Computed values

ωB97M-V//ωB97X-D3(BJ) gives the gas-phase abstraction pathway from ZnCl2 + SiH3 to ZnCl + SiH3Cl (remark: this method missed its lab check on activation energies) an enthalpic barrier at 298 K from infinitely separated reactants along the doublet reaction path of 5.5 kJ mol⁻¹. optB88-vdW//r²SCAN+rVV10 predicts that the reaction [C4H4N]* + Hf(NMe2)4 → NMe2* + [C4H4N]Hf(NMe2)3* (Hf(NMe2)4 = tetrakis(dimethylamido)hafnium) at a full inhibitor layer of pyrrole (bound by pyrrole → C4H4N* + ½ H2; 4.0 per nm²) on bare Cu(111) (1.48 nm² cell) (remark: not checked against measurements) has a transition-state energy referenced to the reactants at infinite separation of 0.67 eV and an activation energy from the adsorbed state of 1.73 eV. ωB97M-V//ωB97X-D3(BJ) predicts that the gas-phase dissociative electron attachment e⁻ + RhMeCl2 → RhCl2 + CH3⁻ (remark: not checked against measurements; a ground state's spin is unsure) has a thermochemical threshold at 0 K of 1.80 eV. CCSD(T)//ωB97X-D3(BJ) predicts that the gas-phase dissociative ionization e⁻ + GaCl(NEtMe) → Ga(NEtMe) + Cl⁺ + 2 e⁻ (remark: not checked against measurements) has a thermochemical threshold at 0 K of 15.33 eV.